First-principles data

Within PBEsol, triclinic TlC4O2F2 [P-1, #2] (+0.75% uniaxial strain along [010]) is found to have a mean electron mass of 1.47 electron masses. CdSiN2 [I-42d] (-1.2% biaxial strain in the (001) plane) was studied in HLE17, where its mean electron mass equals 0.32 electron masses. orthorhombic Mg3P2O8 [Cmce, #64] (+2% biaxial strain in the (001) plane) was studied in r2SCAN, where its mean electron mass equals 0.44 electron masses. tetragonal Al4Ga2P3Sb3 [P-4m2, #115] (-3.6% biaxial strain in the (001) plane) was studied in HSE06, where its mean electron mass equals 0.27 electron masses. monoclinic Zn2Cd3Te4Se [Cm, #8] (at 3 GPa) was studied in SG4, where its mean electron mass equals 0.07 electron masses. triclinic C4H10Te [P1, #1] was studied in MS-PBEl, where its mean electron mass equals 0.84 electron masses. Ba2Y2O5 [P21/c] was studied in r2SCAN, where its mean electron mass equals 0.51 electron masses. Within PBEsol, MgScInSiO6 [R3] is found to have a mean electron mass of 0.41 electron masses.